DFT results

| Compound | Symmetry | System | Method | Workfunction [eV] |
|---|---|---|---|---|
| MgMnIn4Se8 | R3m | (01-12) surface, ending in In over In2Se2 | r2SCAN+rVV10 | 5.0 |
| SrMgSn | Pnma | (101) surface, SrSn-terminated, with Sr beneath | r²SCAN | 2.6 |
| HoIr2 | Fd-3m | (111) surface, ending in half a plane of Ho over Ir | r²SCAN | 3.8 |
| V5Si | Cmmm | (001) surface, V2Si-terminated, with 3 V beneath | r²SCAN | 3.8 |
| Pd2ZrGa | Fm-3m | (100) surface, terminated by half a layer of Pd, with ZrGa beneath | r²SCAN | 4.2 |
| Ca2MnNbO6 | P21/c | (001) surface, Ca2O2-terminated, with 2 O beneath | r²SCAN | 2.2 |
| D8m V5Si3 | - | (110) surface, terminated by half a layer of Si, with 2 V beneath | r²SCAN | 4.5 |
| RhPtIn4 | P4/mmm | (100) surface, PtIn2-terminated, with RhIn2 beneath | r²SCAN | 4.4 |
| Ba8IrPt2Au | Cmmm | (001) surface, ending in Ba2Au over Pt | r²SCAN | 2.4 |
| Sc2ZrO | P63/mmc | (10-11) surface, Zr-terminated, with Sc and O beneath | r²SCAN | 3.5 |
| La4ZnGa3 | I4/mmm | (114) surface, La4ZnGa3-terminated, with La4ZnGa3 beneath | r²SCAN | 3.2 |
| Ca2Rh5B4 | Fmmm | (001) surface, terminated by half a layer of Rh, with Ca beneath | r²SCAN | 3.5 |
| Sc3Ni2Zn3 | P-62m | (11-20) surface, terminated by 2 Zn, with 2 Ni beneath | r²SCAN | 4.1 |
| Mn3Co | Immm | (011) surface, Mn-terminated, with Mn and Co beneath | r²SCAN | 3.9 |
| Ba2Pd3AgIn4 | P-4m2 | (100) surface, BaPd2In2-terminated, with BaPdAgIn2 beneath | r²SCAN | 3.4 |
| SnNb5Se8 | C2/m | (31-3) surface, terminated by Nb (out of NbSe2), with Se, Se, 2 Se (out of NbSe2) and SnNb3 beneath | r²SCAN | 4.0 |
| MgCr3(SO4)6 | R3 | (0001) surface, ending in Cr over MgO3 | r²SCAN | 4.7 |
| Nd2Ni2Al | Immm | (101) surface, terminated by half a layer of Ni, with Nd beneath | r²SCAN | 3.4 |
| BaAgAuBi2 | P21/m | (001) surface, terminated by half a layer of Ag, with Ba beneath | r2SCAN+rVV10 | 3.1 |
| NdZnSn | P63/mmc | (10-10) surface, terminated by half a layer of Nd, with ZnSn beneath | r²SCAN | 3.1 |
| Pd2MnSn | Fm-3m | (100) surface, ending in half a plane of Pd over MnSn | r²SCAN | 4.4 |
| CoCrSe2 | Pmm2 | (001) surface, Se-terminated, with CoCr beneath | r2SCAN+rVV10 | 4.9 |
| Sc6NiTe2 | P-62m | (11-20) surface, ending in Sc over 2 Sc | r²SCAN | 3.3 |
| β-TiFeH | Pmma | (001) surface, ending in half a plane of H over Ti | r²SCAN | 4.2 |